DFT results

Ti2MnIn (P4/mmm), (110) surface, 6.4 Å film
functional: GGA-PBEsol
surface energy per unit area: 1.90 J/m²

Pd₈In₂Bi (P4/mmm)
functional: HSE06
DOS near E_F (about ±0.4 eV): 0.224 states/eV per atom

Ti₅Ge₃O (P6₃/mcm)
functional: r²SCAN
DOS near E_F (about ±0.4 eV): 0.531 states/eV per atom

HfZrBi (I4mm), (110) surface, 10.6 Å thin film
functional: HSE06
remark: doubtful: it includes the strain energy of another functional's geometry
surface energy per unit area: 1.34 J/m²

BaSi₂ (barium disilicide) (C2/m), Ga incorporated on the Si sublattice (site 2 of 2), 1/16 substitution
functional: GGA-PBEsol
remark: doubtful: the average over energy may be far from the value at the Fermi level itself, and can even change the other way
DOS near E_F (about ±0.4 eV): 0.401 states/eV per atom

NbMo₂ (P3̄m1), (101̄0) surface, 7.8 Å thin film
functional: PET-MAD-S 1.6 (machine-learned potential)
surface energy per unit area: 3.01 J/m²

Ba₃SrO₈ (Immm)
functional: r²SCAN
hole effective mass (harmonic mean over directions): 2.848 m_e

ScSiGeTaO₈ (I4̄m2), Zr incorporated on the Ta sublattice, 1/4 substitution
functional: optB88-vdW
theoretical largest eigenvalue gap in the neighborhood of the Fermi level: 3.740 eV
theoretical energy gap between occupied and unoccupied states: 0.000 eV

AgNCO (P2₁/m)
functional: vdW-DF2
theoretical largest eigenvalue gap in the neighborhood of the Fermi level: 3.038 eV
theoretical energy gap between occupied and unoccupied states: 3.038 eV

CaLa₂RhS₄O₂ (P1̄)
functional: GGA-PBEsol
remark: doubtful: the cell and its end members may not have kept one structure
alloy formation enthalpy from the R3̄ parent compounds CaLa₂RhO₆ and CaLa₂RhS₆: -63.39 meV/atom

MgBi₂ (C2/m)
functional: rVV10
remark: doubtful: it includes the strain energy of another functional's geometry
formation energy per atom: 0.01 eV per atom

YRhAu2 (P4/mmm), Hf substituting for Y, 1 in 8
functional: GGA-PBEsol
DOS near E_F (about ±0.4 eV): 0.235 states/eV per atom

TiRuIrSn (I-4m2), Bi substituting for Sn, 1 in 8
functional: GGA-PBEsol
DOS near E_F (about ±0.4 eV): 0.382 states/eV per atom

Sr3LaFe4O12 (Im-3m), neutral Sr vacancy, 40-atom cell
functional: r²SCAN
remark: doubtful
spin polarisation of the electronic states near the Fermi level: 6.93 %
net spin magnetisation per cell: 31.26 Bohr magnetons

Ba₃MgY₃Se₈ (R3̄m), Br incorporated on the Se sublattice (6-fold site), 1/16 substitution
functional: OFR2
remark: doubtful: it includes the strain energy of another functional's geometry
substitution energy: 1.12 eV

CuInTe2 (R3m), neutral Te vacancy (next to 3 Cu and 1 In), 28-atom cell
functional: r2SCAN+D3(BJ)
DOS near E_F (about ±0.4 eV): 0.100 states/eV per atom